Simulation summary

Task: estimate the transition-state theory on r2SCAN+rVV10 result for tetraisopropoxohafnium adsorbed on a full inhibitor layer of acetic acid (bound by AcOH + OH* → C2H3O2* + H2O; 3.4 per nm²), less one molecule per cell, on amorphous SiO2 with 4.1 OH per nm² (1.45 nm² cell, gas at 10 Pa) (remark: not checked against measurements; one patch of a glass that a learned potential made; the slab has a lower form; with estimated vibrations).
Answer: log10 θ_mol,eq (fractional, non-reactive) at 250 °C -1.2